[r²SCAN] Pd7Zn3 (C2/m, No. 12): stiffness matrix element C46 = 7.5 GPa
[r²SCAN] LaMn2GeSi (I4mm): stiffness matrix element C11 = 170 GPa, stiffness matrix element C12 = 35.8 GPa, stiffness matrix element C13 = 48.7 GPa, stiffness matrix element C33 = 138 GPa, stiffness matrix element C44 = 70.2 GPa, stiffness matrix element C66 = 59.9 GPa
[r²SCAN] Pb2Pd(SeO3)2Cl2 (P2_1/c, No. 14): stiffness matrix element C46 = 2.3 GPa
[r²SCAN] Hf5Sn4 (P6_3/mcm, No. 193): stiffness matrix element C11 = 214 GPa, stiffness matrix element C12 = 81.3 GPa, stiffness matrix element C13 = 59.4 GPa, stiffness matrix element C33 = 241 GPa, stiffness matrix element C44 = 62.9 GPa
[r2SCAN+rVV10] AgSnAsSe3 (P21/m): stiffness matrix element C46 = -6.6 GPa
[r²SCAN] Lu11Y5O24 (C2, No. 5): stiffness matrix element C46 = -0.1 GPa
[r2SCAN+rVV10] Cs2CuP (Cmcm, No. 63): stiffness matrix element C11 = 45.8 GPa, stiffness matrix element C12 = 13.0 GPa, stiffness matrix element C13 = 10.5 GPa, stiffness matrix element C22 = 35.1 GPa, stiffness matrix element C23 = 21.7 GPa, stiffness matrix element C33 = 32.1 GPa
[r²SCAN] Zr2TiNi2Pd2As4 (Pm, No. 6): stiffness matrix element C46 = 4.1 GPa
[r²SCAN] BaAs2O6 (P-31m, No. 162): stiffness matrix element C11 = 265 GPa, stiffness matrix element C12 = 99.9 GPa, stiffness matrix element C13 = 56.3 GPa, stiffness matrix element C33 = 165 GPa, stiffness matrix element C44 = 42.0 GPa, stiffness matrix element C15 = 21.4 GPa
[r²SCAN] AgRuTaO6 (P312) (remark: elastically unstable): stiffness matrix element C11 = 232 GPa, stiffness matrix element C12 = 134 GPa, stiffness matrix element C13 = 59.7 GPa, stiffness matrix element C33 = 107 GPa, stiffness matrix element C44 = -12.1 GPa, stiffness matrix element C15 = -21.6 GPa
[r²SCAN] LaYSc4 (Cmcm): stiffness matrix element C11 = 99.2 GPa, stiffness matrix element C12 = 13.5 GPa, stiffness matrix element C13 = 12.8 GPa, stiffness matrix element C22 = 99.4 GPa, stiffness matrix element C23 = 20.7 GPa, stiffness matrix element C33 = 99.4 GPa
[r²SCAN] LaCoC2 (Amm2, No. 38): stiffness matrix element C11 = 218 GPa, stiffness matrix element C12 = 83.4 GPa, stiffness matrix element C13 = 105 GPa, stiffness matrix element C22 = 305 GPa, stiffness matrix element C23 = 130 GPa, stiffness matrix element C33 = 256 GPa